Calculated properties

Ba3Sc2ZrSO8 [C2/m] by GGA-PBEsol (remark: doubtful: the cell and its end members may not have kept one structure) => energy of mixing from Ba3Sc2ZrO9 and Ba3Sc2ZrS9 in the P-3m1 structure 7.650 meV/atom